Calculated properties

* the reaction Ru(C6H6)(tmm)* → Ru(tmm)* + C6H6* on Ru(0001) precovered with 10.1 H per nm², 1.59 nm² cell, tmm: trimethylenemethane: harmonic transition-state theory on RPBE//rev-vdW-DF2 (remark: the search may have missed a lower arrangement of the layer; any barrier to entering the layer is left out; DFT didn't follow the whole path; may be too fast, as any rise to the separated fragments isn't counted) log10 of the reactive uptake coefficient at 300 °C, excluding site blocking by the layer -16.1
* the reaction SiH3N(CH3)2* → SiH2N(CH3)2* + H* on Si-terminated tetragonal MoSi2(112) precovered with 2.4 (CH3)3CN per nm², 1.65 nm² cell: harmonic transition-state theory on RPBE//rev-vdW-DF2 (remark: may be too fast, as any rise to the separated fragments isn't counted) log10 of the reactive uptake coefficient at 300 °C, excluding site blocking by the layer -24.0
* the reaction SiH3Cl* → SiH2Cl* + H* on Si-terminated tetragonal WSi2(112) precovered with 16.9 F per nm², 1.24 nm² cell: harmonic transition-state theory on optB88-vdW//rev-vdW-DF2 (remark: the same calculation in rev-vdW-DF2 missed its lab check on clean surfaces' barriers; the layer has a lower arrangement that the search missed; the barrier may be too high, as the path starts above the reactants' lowest state; the surface itself rearranges; the layer rearranges into a higher form than its reference, and a lower one may exist; may include a further rebuilding of the surface) log10 of the reactive uptake coefficient at 300 °C, excluding site blocking by the layer -21.6
* Ir(CH2CHCH2)(CO)3* → Ir(CH2CHCH)(CO)3* + H* on Ir(111) precovered with 3.1 CH2CHCH2/nm², supercell area of 1.61 nm²: harmonic transition-state theory on rev-vdW-DF2 (remark: this method missed its lab check on clean surfaces' barriers; the barrier may be far too high, as the path may not begin at the reactant's lowest pose; may be too fast, as any rise to the separated fragments isn't counted) log10 of the reactive uptake coefficient at 300 °C, excluding site blocking by the layer 0.0
* dissociation of adsorbed SiH2I2 into adsorbed SiHI2 and H on the F-covered, Si-terminated NbSi2(10-12) surface (16.3 F nm⁻²), supercell area of 1.53 nm²: harmonic transition-state theory on optB88-vdW//rev-vdW-DF2 (remark: the same calculation in rev-vdW-DF2 missed its lab check on clean surfaces' barriers; the layer has a lower arrangement that the search missed; the surface itself rearranges; the layer rearranges into a higher form than its reference, and a lower one may exist; may include a further rebuilding of the surface; only an estimate, as no saddle converged) log10 of the reactive uptake coefficient at 300 °C, excluding site blocking by the layer -18.2
* reaction Al(CH3)2Cl* → Al(CH3)Cl* + CH3* on Al-terminated γ-TiAl(110) precovered with 7.3 Br per nm², supercell area of 1.37 nm²: harmonic transition-state theory on r²SCAN+rVV10//rev-vdW-DF2 (remark: the same calculation in rev-vdW-DF2 missed its lab check on clean surfaces' barriers; the layer has a lower arrangement that the search missed; the barrier may be too high, as the path starts above the reactants' lowest state; the surface itself rearranges; may include a further rebuilding of the surface; any barrier to entering the layer is left out; the slab's lower magnetic state isn't used; may be too fast, as any rise to the separated fragments isn't counted) log10 of the reactive uptake coefficient at 300 °C, excluding site blocking by the layer -2.5
* elementary step HCOOH* → HCO* + OH* over Mo(321) in the presence of 9.0 preadsorbed CO species per nm², supercell area of 1.11 nm²: harmonic transition-state theory on RPBE//rev-vdW-DF2 (remark: the layer has a lower arrangement that the search missed; the barrier may be too high, as the path starts above the reactants' lowest state; the layer rearranges into a higher form than its reference, and a lower one may exist; the search may have missed a lower arrangement of the layer; any barrier to entering the layer is left out) log10 of the reactive uptake coefficient at 300 °C, excluding site blocking by the layer -7.3
* reaction RhCp(CO)2* → Rh(CO)2* + (Cp)* on Rh(211) precovered with 7.9 NH per nm², supercell area of 1.78 nm²: harmonic transition-state theory on optB88-vdW//rev-vdW-DF2 (remark: the same calculation in rev-vdW-DF2 missed its lab check on clean surfaces' barriers; may be too fast, as any rise to the separated fragments isn't counted) log10 of the reactive uptake coefficient at 300 °C, excluding site blocking by the layer 0.0